α-cristobalite SiO2(101) with 4.9 single silanols per nm², reaction O-HfCl3* + HCOOH → O-HfCl2(O2CH)* + HCl (co-reactant's ligand exchange; following O-H* + HfCl4 → O-HfCl3* + HCl; the grafted Hf is bonded to one O and one OH of the surface), 1.63 nm² cell by RPBE//r2SCAN+rVV10 (remark: r2SCAN+rVV10 missed its lab check on barriers; the saddle may be that of another motion) -> surface reaction barrier from the adsorbed reactant, E_act 0.66 eV, transition-state energy relative to the separated reactants 0.34 eV, activation energy of the reverse reaction starting from the adsorbed products 0.07 eV, overall energy barrier including desorption (largest rise from any state to a later one) 0.66 eV